Simulation summary

VTaO$_{5}$ [Pnma, #62], substitutional In impurity at the vanadium site (In$_{\mathrm{V}}$), 1 in 4 / GGA-PBEsol / net spin moment of the cell: 2 μB / largest spin moment on one atom: 0.382 μB
Ag5AuTe8 [I-4], neutral vacancy on the silver sublattice (V_{Ag}) (next to 4 Te), 28-atom cell / r²SCAN / mean outward shift of the defect site's first shell of neighbours: 0.054 Å / largest shift of a host atom: 0.153 Å
ReMo$_{2}$Se$_{6}$ [Cm, #8] / r2SCAN+D3(BJ) / lattice constant a: 17.32 Å / lattice constant b: 3.291 Å / lattice constant c: 6.718 Å / density: 7.705 g/cm³ / mean distance to the nearest neighbour: 2.501 Å / β of the conventional cell: 106.5 °
AgNi$_{6}$S$_{8}$ [R$\bar{3}$, #148] / SOGGA / density of states within about 0.4 eV of the Fermi level: 0.584 states/eV per atom
rock-salt SrS [Fm$\bar{3}$m, #225], (001) slab, 12.0 Å film / r²SCAN / surface energy: 0.46 J/m2
ZrHfC [P3m1, #156], neutral Zr vacancy (V$_{\mathrm{Zr}}$), 27-atom cell / GGA-PBEsol / density of states within about 0.4 eV of the Fermi level: 0.770 states/eV per atom
Al$_{3}$Ti [I4/mmm, #139], substitutional La impurity at the Ti site (La$_{\mathrm{Ti}}$) (site 2 of 2), 12.5% La / r²SCAN / density of states within about 0.4 eV of the Fermi level: 0.366 states/eV per atom
Mo$_{3}$W$_{5}$ [Pmm2, #25], neutral W vacancy (V$_{\mathrm{W}}$) (site 1 of 5), 32-atom cell / r2SCAN+SOC / density of states within about 0.4 eV of the Fermi level: 0.488 states/eV per atom
AuPd$_{2}$Fe [P4/mmm, #123], (110) slab, 5.9 Å film / HSE12s / density of states within about 0.2 eV of the Fermi level: 0.228 states/eV per atom / spin polarisation near the Fermi level: -3.10 % / largest spin moment on one atom: 3.620 μB
Cs2TiClBr5 [I4mm], (100) surface, 3.7 Å film / HSE / surface energy: 0.10 J/m2
KHI$_{2}$ [I4/mcm, #140], (100) slab, 11.8 Å film / LAK / ionization energy: 6.22 eV
Sn$_{4}$Sr [C2/c, #15], substitutional Sb impurity at the Sn site (Sb$_{\mathrm{Sn}}$) (11-fold site), 1 in 24 / r²SCAN / lattice constant a: 4.658 Å / lattice constant b: 17.48 Å / lattice constant c: 7.128 Å / mean distance from the doped site to its 11 nearest neighbours: 3.396 Å / change in volume per atom: 0.106 %
LuYGe$_{2}$O$_{7}$ [C2, #5], neutral H interstitial (H$_{\mathrm{i}}$), 33-atom cell, from the pure elements / MACE-MPA-0 (machine-learned potential) / formation energy: 0.04 eV
Sn3Ge4 [C2/m] / GGA-PBEsol / lowest optical phonon at the zone centre (negative if imaginary): 43.86 cm⁻¹
GaZnNO [Pmc2$_{1}$, #26], neutral antisite Zn on the Ga sublattice (Zn$_{\mathrm{Ga}}$), 32-atom cell, from the pure elements / r²SCAN / formation energy: 2.59 eV
AgAuMg$_{2}$ [Fm$\bar{3}$m, #225], (110) slab, 9.2 Å film / DFT-LDA (remark: doubtful: it includes the strain energy of another functional's geometry) / surface energy: 1.22 J/m2